{"formula": "intermetallic MgHfRh₄Zn₂", "sg": "#123", "xc": "vdW-DF3-opt2", "density of states within about 0.4 eV of the Fermi energy [states/eV per atom]": 0.410}
{"formula": "L10 AuCu", "case": "gold-site tin (Sn_Au), 1 in 16", "xc": "BEEF-vdW", "remark": "doubtful: it includes the strain energy of another functional's geometry", "substitution energy E_sub [eV]": 0.16}
{"formula": "Ta₂Pb₂Se₃S", "sg": "#8", "xc": "DFT (r2SCAN)", "V/N [Å³/atom]": 23.9}
{"formula": "β-silver aluminum oxide", "xc": "GW (G₀W₀@PBEsol)", "calculated Eg (direct) [eV]": 2.382}